Ti<sub>3</sub>PtN in Pm-3m / DFT-HSE06 / Poisson's ratio (Hill average): 0.258 / longitudinal speed of sound in a polycrystal: 6.789 km/s / transverse speed of sound in a polycrystal: 3.876 km/s / elastic Debye temperature: 539.6 K
Sr5Mg in P4/mmm / DFT-PBEsol / Poisson's ratio (Hill average): 0.315 / longitudinal speed of sound in a polycrystal: 2.830 km/s / transverse speed of sound in a polycrystal: 1.471 km/s / elastic Debye temperature: 136.3 K
CoNiAgIr in Pmm2 / DFT-PBEsol / Poisson's ratio (Hill average): 0.332 / longitudinal speed of sound in a polycrystal: 4.704 km/s / transverse speed of sound in a polycrystal: 2.360 km/s / elastic Debye temperature: 333.8 K
MoIn<sub>4</sub> in Im-3m / DFT-PBEsol / Poisson's ratio (Hill average): 0.225 / longitudinal speed of sound in a polycrystal: 4.513 km/s / transverse speed of sound in a polycrystal: 2.688 km/s / elastic Debye temperature: 302.3 K
SrZnAsF in P4/nmm / DFT-PBEsol (remark: doubtful) / Poisson's ratio (Hill average): 0.268 / transverse speed of sound in a polycrystal: 2.447 km/s / elastic Debye temperature: 305.2 K
HfNbPd in P4/nmm / DFT-PBEsol / Poisson's ratio (Hill average): 0.343 / longitudinal speed of sound in a polycrystal: 4.467 km/s / transverse speed of sound in a polycrystal: 2.185 km/s / elastic Debye temperature: 280.7 K
LiNbCu<sub>4</sub> in F-43m / DFT-PBEsol / Poisson's ratio (Hill average): 0.307 / longitudinal speed of sound in a polycrystal: 5.426 km/s / transverse speed of sound in a polycrystal: 2.862 km/s / elastic Debye temperature: 406.1 K
In2ScTi5Ag4 in I4/mmm / DFT-PBEsol / Poisson's ratio (Hill average): 0.321 / longitudinal speed of sound in a polycrystal: 4.810 km/s / transverse speed of sound in a polycrystal: 2.471 km/s / elastic Debye temperature: 317.0 K
BaSrSn in F-43m / DFT-PBEsol / Poisson's ratio (Hill average): 0.289 / longitudinal speed of sound in a polycrystal: 3.063 km/s / transverse speed of sound in a polycrystal: 1.669 km/s / elastic Debye temperature: 156.3 K
Nowotny–Juza LiZnAs / DFT (LDA) / Poisson's ratio (Hill average): 0.211 / longitudinal speed of sound in a polycrystal: 5.098 km/s / transverse speed of sound in a polycrystal: 3.086 km/s / elastic Debye temperature: 400.1 K
CaPdAg<sub>4</sub> in F-43m / DFT-HSE06 / Poisson's ratio (Hill average): 0.325 / longitudinal speed of sound in a polycrystal: 3.768 km/s / transverse speed of sound in a polycrystal: 1.921 km/s / elastic Debye temperature: 237.2 K
ZrAuInSn in Pmmm / DFT-PBEsol / Poisson's ratio (Hill average): 0.348 / longitudinal speed of sound in a polycrystal: 3.865 km/s / transverse speed of sound in a polycrystal: 1.865 km/s / elastic Debye temperature: 228.8 K
MgInF<sub>6</sub> in Fm-3m / DFT-PBEsol / Poisson's ratio (Hill average): 0.354
LaGdGa2Al6 in Amm2 / DFT-HSE06 / Poisson's ratio (Hill average): 0.352 / longitudinal speed of sound in a polycrystal: 4.738 km/s / transverse speed of sound in a polycrystal: 2.266 km/s / elastic Debye temperature: 278.6 K
HfAuPtZn in F-43m / DFT-PBEsol / Poisson's ratio (Hill average): 0.458 / longitudinal speed of sound in a polycrystal: 3.512 km/s / transverse speed of sound in a polycrystal: 0.981 km/s / elastic Debye temperature: 130.5 K
MgSnF<sub>6</sub> in Fm-3m / DFT (LDA) / Poisson's ratio (Hill average): 0.312 / longitudinal speed of sound in a polycrystal: 6.300 km/s / transverse speed of sound in a polycrystal: 3.294 km/s / elastic Debye temperature: 446.4 K